Computed values

Within HSE06, the point defect Al_Be in tetragonal Be2GeSiP4 (I-4, tetragonal) (multiplicity 2, Wyckoff letter c, fractional position 0, 0.5, 0.25) is found to have a transition level above valence band (+1/0) of 1.53 eV and a transition level below conduction band (+1/0) of 0.04 eV.
The point defect V_Cu in wurtzite-stannite Cu2HgSiSe4 was studied in r2SCAN with HSE06 band edges, where its transition level above valence band (0/-1) equals 0.04 eV and its transition level below conduction band (0/-1) equals 1.01 eV.